{"formula": "ordered Sc2Te2.5Se0.5", "sg": "C2", "xc": "SCAN", "remark": "doubtful: it includes the strain energy of another functional's geometry", "formation energy per atom [eV/atom]": -1.42}
{"formula": "ZnPbSeTe", "sg": "P3m1", "xc": "r2SCAN+D3(BJ)", "formation energy per atom [eV/atom]": -0.39}